{"formula": "Re1 Ru1 Sc2", "sg": "Fm-3m", "case": "(110)-oriented surface", "xc": "r2SCAN meta-GGA", "work function φ [eV]": 3.37}
{"formula": "Hf3 In2 P2", "sg": "R-3m", "case": "(10-17)-oriented surface", "xc": "r2SCAN meta-GGA", "work function φ [eV]": 3.82}